Computed values

With vdW-DF-cx, we obtain for the (11-20) surface of SrMg2As2 (space group P-3m1) (8.8 Å film) a calculated VBM–CBM gap of 1.39 eV.
Calculations on Rh8Ni (space group #139) with HSE03 yield a calculated VBM–CBM gap of 0.00 eV.
Calculations on MgZrIrIn (space group F-43m) with DFT (r2SCAN) yield a calculated VBM–CBM gap of 0.89 eV.
With hybrid DFT (HSE06), we obtain for FrLuS2 (space group #194) a calculated VBM–CBM gap of 3.00 eV.
With HISS, we obtain for TaRhP (space group #62) a calculated VBM–CBM gap of 0.00 eV. In experiments on it, the band gap is 0 eV (C37 (Co2Si type), a metal, no gap).
Calculations on the (010) surface plane of CaNiAl (space group #57) (11.2 Å thick) with DFT (r2SCAN) yield a calculated VBM–CBM gap of 0.00 eV.
Calculations on nickel selenide (space group #136) with hybrid DFT (HSE06) yield a calculated VBM–CBM gap of 0.00 eV.
Calculations on CsKNa2Te2 (space group #11) with evGW0@r2SCAN yield a calculated VBM–CBM gap of 3.56 eV.